{"formula": "ordered Ta0.25Nb0.75VAl", "sg": "Pmm2, no. 25", "case": "+0.5% equibiaxial strain in (001)", "xc": "r²SCAN", "lowest optical-branch frequency at the BZ center (negative for an imaginary mode) [cm-1]": 95.03}